DFT results

When PbFe7 [I4/mmm] is calculated with DFT-PBEsol, the magnetization M is 2.03 Bohr magnetons per atom.
We ran PET-OMat-S (machine-learned potential) on Ti2HfC [P63/mmc] (remark: without LO-TO splitting) and found that its highest Γ-point phonon frequency is 616 cm-1.
We ran PET-OMat-S (machine-learned potential) on NiUSb2 [P4/nmm] (remark: not the ground state) and found that its average volume per atom is 21.6 Å3/atom.
When Co3TaSi5 [Imm2] is calculated with GFN1-xTB (tight binding), the average volume per atom is 14.2 Å3/atom.